Within SevenNet-0+D3(BJ) (machine-learned potential), MgZnAs2O7 in C2/m (C2 order with 67% unlike pairs) is found to have a ΔHf of -1.64 eV per atom.

AuCuV2Se4 in No. 187 was studied in AM05 (remark: doubtful: it includes the strain energy of another functional's geometry), where its ΔHf equals -0.36 eV per atom.

Within GGA-PBE, a two-dimensional crystal of niobium diselenide (NbSe2) is found to have an average DOS within approximately ±0.2 eV of the Fermi level of 0.701 states/eV per atom.

Within rev-vdW-DF2, iron selenide (FeSe) in No. 186 (remark: doubtful) is found to have a total-energy difference E − E_P4/nmm of 343.7 meV/atom.